According to transition-state theory on r2SCAN+rVV10, the reaction O-H* + HfCl4 → O-HfCl3* + HCl at a full inhibitor layer of acetic acid (bound by AcOH + OH* → C2H3O2* + H2O; 3.8 per nm²), less one molecule per cell, on disordered RuO2 layer on Ru(0001), with 3.8 OH per nm² (a model of ruthenium's native oxide) (1.57 nm² cell, gas at 10 Pa) (remark: not checked against measurements; from a constrained structure, not a true saddle; one patch of a glass that a learned potential made; other bonds change too; the reference layer relaxed to a lower form; the true top may be higher; with estimated vibrations) has a log10 of the net rate per site in s⁻¹ at 150 °C, ignoring competing reactions of 4.0, a log10 of the net rate per site in s⁻¹ at 250 °C, ignoring competing reactions of 4.1 and a log10 of the net rate per site in s⁻¹ at 350 °C, ignoring competing reactions of 4.1.

According to HSE06 on r2SCAN+rVV10 geometries, layered hexagonal (held flat) AlN with In on 16.7% of the cation sites (clamped to the wurtzite phase's (0001) plane at +1% biaxial strain, one quasi-random Al40In8N48 cell) (remark: not checked against measurements) has a valence-band maximum (VBM) position vs. that of the WZ film, with energies lined up at the anions of 1.07 eV and a conduction band minimum relative to that of the wurtzite film, aligned at the anions of 0.62 eV.